{"formula": "LiBO₂", "sg": "Cc, monoclinic", "xc": "r²SCAN", "crystal density [g/cm^3]": 2.89, "E_coh per atom [eV/atom]": 5.92, "experiment": "LiBO2 (phase not stated): density 2.18 g/cm³ (298 K, monoclinic)"}
{"formula": "Cs₂TaVBr₆", "sg": "P3̄m1, trigonal", "xc": "r2SCAN+U+rVV10", "crystal density [g/cm^3]": 5.27, "E_hull (compound itself excluded from the hull) [meV per atom]": 161}
{"formula": "MnRuBr₆", "sg": "P312, trigonal", "xc": "r2SCAN+U+rVV10", "crystal density [g/cm^3]": 4.81, "E_hull (compound itself excluded from the hull) [meV per atom]": 6, "density of states at the Fermi energy [per eV per atom]": 0.43}
{"formula": "Rb₂CrMoF₆", "sg": "Fm3̄m, cubic", "xc": "PBE", "crystal density [g/cm^3]": 4.24, "E_hull (compound itself excluded from the hull) [meV per atom]": 358, "E_coh per atom [eV/atom]": 4.09, "density of states at the Fermi energy [per eV per atom]": 0.10}
{"formula": "Sr₂AgZn₂P₃", "sg": "P6₃/mmc, hexagonal", "xc": "r²SCAN", "crystal density [g/cm^3]": 4.83, "E_hull (compound itself excluded from the hull) [meV per atom]": 30, "E_coh per atom [eV/atom]": 3.27}
{"formula": "KCoFe3O7", "sg": "P3", "xc": "PBE+U", "crystal density [g/cm^3]": 3.89}
{"formula": "LuYAu₂Si₂", "sg": "P6̄m2, hexagonal", "xc": "r²SCAN", "crystal density [g/cm^3]": 10.04, "E_hull (compound itself excluded from the hull) [meV per atom]": 0, "E_coh per atom [eV/atom]": 4.98, "density of states at the Fermi energy [per eV per atom]": 0.29}
{"formula": "YInO3", "sg": "P63cm", "xc": "r²SCAN", "crystal density [g/cm^3]": 5.97, "E_hull (compound itself excluded from the hull) [meV per atom]": 4, "E_coh per atom [eV/atom]": 5.87}